trevorite (NiFe2O4): theory against experiment

### Density
| source | value | notes |
|---|---|---|
| r2SCAN+U | 5.17 g/cm³ | calculated |
| r²SCAN | 5.26 g/cm³ | calculated |
| lab | 5.38 g/cm³ | spinel, X-ray density |

### Net moment
| source | value | notes |
|---|---|---|
| r2SCAN+U | 0.429 μB/atom | calculated |
| r²SCAN | 0 μB/atom | calculated |
| lab | 0.329 μB | saturation moment per atom, spinel, low temperature |

### Formation energy
| source | value | notes |
|---|---|---|
| r2SCAN+U | -1.477 eV/atom | calculated |
| r²SCAN | -1.414 eV/atom | calculated |
| lab | -1070.5 kJ/mol, or -1.585 eV/atom | formation enthalpy, trevorite, 298 K |